W5Si3 (space group I4/mcm) (W5Si3-type structure, in shear on (110) along [001], other stresses relaxed) was studied in r²SCAN, where its d(W–Si) of the most stretched bond at shear strain γ = 28% equals 3.590 Å. An O atom (neighbours Ga at 1.84 Å (which has 4 O), Zn at 1.92 Å (4 O), In at 2.26 Å (5 O)) in amorphous multicomponent oxide with In, Ga and Zn cations in a mole ratio of 1:4:1 (defect-free, quenched sample 5, 1 eV broadening, energy scale calibrated to ZnO's measured peak) was studied in LAK with a full core hole on r²SCAN geometries (remark: such values missed their lab check; a learned potential made the glass), where its E_onset (O K-edge, σ = 0.25 Mb) equals 531.91 eV, its centroid energy of the O K-edge absorption spectrum between 528 and 548 eV equals 538.40 eV, its O K-edge XANES peak energy (peak 1 of 4) equals 533.8 eV, its E_peak (O K-edge XAS, 2nd of 4 peaks) equals 535.1 eV, its position of the 3rd of 4 oxygen K-edge X-ray absorption peaks equals 537.0 eV and its photon energy of the 4th of 4 absorption maxima at the oxygen K edge equals 543.7 eV. The band of the Si-O stretch of OH bonded to Si (mixed with the motion of the slab's own bonds; 2 modes per cell) at the reacting site before the step O-HfBr3* + H → O-HfBr2* + HBr (earlier: HfBr4 binds at O-H and loses Br as HBr) on (101)-oriented alpha-cristobalite SiO₂ with 4.9 Q3 Si-OH surface sites per nm² (1.6 nm² cell) was studied in GGA-PBEsol (remark: such values missed their lab check in r2SCAN+rVV10), where its intensity-weighted centroid of the harmonic frequencies equals 933 cm⁻¹. gaseous RuClBr3 (name: tribromochlororuthenium) was studied in G0W0@ωB97X-D3(BJ)//ωB97X-D3(BJ) (remark: not checked against measurements), where its binding energy of occupied level 1, counted from the highest, with levels of like energy grouped equals 9.4 eV, its binding energy of occupied level 2, counted from the highest, with levels of like energy grouped equals 10.8 eV, its binding energy of occupied level 3, counted from the highest, with levels of like energy grouped equals 11.1 eV, its binding energy of occupied level 4, counted from the highest, with levels of like energy grouped equals 12.0 eV, its binding energy of occupied level 5, counted from the highest, with levels of like energy grouped equals 12.2 eV and its binding energy of occupied level 6, counted from the highest, with levels of like energy grouped equals 13.0 eV. Within r²SCAN, V_Ge near the interface of HfO₂ over SiO₂ on Si₀.₇₅Ge₀.₂₅(001) biaxially strained to Si (3.1 Å into the Si0.75Ge0.25 from interface 4, the lower (001) face of Si0.75Ge0.25 against SiO2, at a site bonded to 2 Ge + 2 Si) (remark: one site in one model; one charge is only metastable; not converged with the cell's size; the same calculation in HSE06 missed its lab check) is found to have a +1/0 CTL relative to the Si₀.₇₅Ge₀.₂₅ VBM of -0.11 eV. Within r²SCAN+rVV10, the reaction Si-N + H2S → Si-SH + H-N of one molecule with one Si-N bond in amorphous Si2N2O (at one 1.75 Å bond picked as typical, with the attacked Si bonded to 1 O and 3 N, and the leaving N to 3 Si at angles of 87° and 134° to the bond, with the molecule beside it, before it reacts) (remark: a learned potential made the glass) is found to have a d(Si–N) between the attacked and leaving atoms of 1.75 Å, a r(Si_attacked–S_molecule) of 4.59 Å, a S(molecule)–H(transferred) distance of 1.34 Å and an interatomic distance between the departing N and the migrating H of 5.38 Å. Within optB88-vdW//rev-vdW-DF2, the reaction C2* → 2 C* on Al/Co-terminated CoAl(110) precovered with 14.3 Al per nm² (0.91 nm² cell) (remark: not checked against measurements; an adsorbed state may be short-lived; the surface itself rearranges) is found to have an energy of reaction with all species adsorbed separately of -1.00 eV. Within DD-r²SCAN, the Li_Ga–Hᵢ center in monoclinic gallium sesquioxide (on the Ga site with 4 O neighbours at a mean 1.84 Å, net spin 1 μB at charge 0 and 0 μB at charge -1) (remark: such values missed their lab check) is found to have a photon energy of vertical emission on electron capture at charge 0, if radiative of 1.95 eV and a vertical absorption energy for exciting an electron from the defect at charge -1 to the conduction band of 4.70 eV.